First-principles data

When interstitial F next to interstitial H in InGaZnO4 (space group P2/m) (Ga and Zn ordered in rows, charge 0, C1 symmetry, local vibrational mode: the 4th highest of 6, mostly of atoms other than the defect's H and F) is calculated with r²SCAN (remark: its lab check passed, but had no case like this), the vibrational frequency in the harmonic approximation is 806 cm^-1 and the harmonic wavenumber after ¹⁶O → ¹⁸O isotopic substitution of one oxygen atom 2.31 Å from the defect's fluorine is 767 cm^-1. We ran HSE06 on the H-P pair (H_i–P_Si) in α-quartz silica (space group P3221) (charge +1, spin 1/2, about C1 symmetry, nucleus: O with 1 P at 1.55 Å and 1 Si at 1.68 Å, 1.55 Å from the atom with the most spin) (remark: this charge is never the stable one) and found that its isotropic ¹⁷O HFCC is -23.7 MHz, its ¹⁷O anisotropic hfi parameter (A∥ − a)/2 is -20.1 MHz, its ¹⁷O quadrupolar coupling constant C_Q is -6.54 MHz, its electric field gradient asymmetry parameter is 0.45, its spin-up minus spin-down electron count in the atom's Voronoi cell is 0.105 electrons and its N_s↑ − N_s↓ in the atom's PAW sphere is 0.003 electrons. We ran non-spin-polarized r2SCAN+rVV10//rev-vdW-DF2 on the reaction cyclo[C(CHCH)CH(O)CHCHCHCH]* → cyclo[C(CHC)CH(O)CHCHCHCH]* + H* on Ru(10-11) (remark: the same calculation in rev-vdW-DF2 missed its lab check; these minima needn't be the lowest) and found that its forward energy barrier measured from the nearest reactant-side minimum along the reaction path is 0.447 eV and its reverse activation barrier from the local minimum immediately after the transition state is 0.791 eV.